DFT results

formula	space group	method	remark	result
Rb₃AsO₄	Pnma, #62	HSE06	-	calculated electronic band gap 5.22 eV
LaCuO₂	P6₃/mmc, #194	r2SCAN	-	electron occupation of the 5d subshell per lanthanum atom 1.2; centre of gravity of the occupied La 5d states with respect to the top of the valence band -3.12 eV; electron occupation of the 4f subshell per lanthanum atom 0.2; centre of gravity of the occupied La 4f states with respect to the top of the valence band -2.06 eV; electron occupation of the 3d subshell per copper atom 9.5; centre of gravity of the occupied Cu 3d states with respect to the top of the valence band -1.04 eV
ZrTaAs	Pnma, #62	r2SCAN	metallic, and in good metals electrons carry most of the heat	Pugh ratio (K/G) 1.84; longitudinal elastic wave velocity (v_l) 5.32 km/s; transverse acoustic velocity 2.99 km/s; Debye velocity 3.32 km/s; T_D 376 K; minimum lattice thermal conductivity κ_min 0.91 W/mK
LaAc(BO₃)₂	C2/c, #15	r2SCAN	-	average volume per atom 13.6 Å³/atom
Ce₂MgCu₂	P4/mbm, #127	r2SCAN	-	DOS at the Fermi level 0.97 per eV per atom
CaMg₇Ni₅	Imm2, #44	r2SCAN	-	absorption cross section per particle volume (C_abs/V) for a small sphere immersed in water, 400 to 700 nm 16 μm²/μm³; absorption cross section per particle volume (C_abs/V) for a small sphere immersed in water, 700 to 1350 nm 5.3 μm²/μm³
NiPd₃Ga₄	R3, #146	r2SCAN	-	optical dielectric constant (real part, 633 nm) 2.4; ε″(633 nm) 31
PuMn₂	R3̄m, #166	r2SCAN	-	total magnetic moment per atom 0.83 Bohr magnetons per atom